{"formula": "Cr23C6-type Fe23B6", "sg": "Fm-3m", "xc": "SevenNet-0 (machine-learned potential)", "E_form [eV/atom]": -0.24}
{"formula": "La7YGe3Se5", "sg": "R3m, #160", "xc": "PET-OMat-S (machine-learned potential)", "S-wave velocity of the polycrystalline material [km/s]": 2.370, "ΘD (elastic) [K]": 255.4}